DFT results

At the LDA level, ordered Ga<sub>0.25</sub>Al<sub>0.75</sub>As<sub>0.75</sub>Sb<sub>0.25</sub> (space group Cm) shows a lowest Γ-point phonon frequency excluding acoustic modes (imaginary reported as negative) of 54.16 cm-1. At the PET-MAD-S 1.6 (machine-learned potential) level, Al<sub>4</sub>N<sub>3</sub>P (space group P3m1) shows a lowest Γ-point phonon frequency excluding acoustic modes (imaginary reported as negative) of 117.2 cm-1. At the MACE-MPA-0+D3(BJ) (machine-learned potential) level, Sn<sub>3</sub>SSe<sub>5</sub> (space group Cm) shows a lowest Γ-point phonon frequency excluding acoustic modes (imaginary reported as negative) of 34.16 cm-1. According to LDA, In<sub>2</sub>AlPAs<sub>2</sub> (space group Cm) has a lowest Γ-point phonon frequency excluding acoustic modes (imaginary reported as negative) of 60.01 cm-1.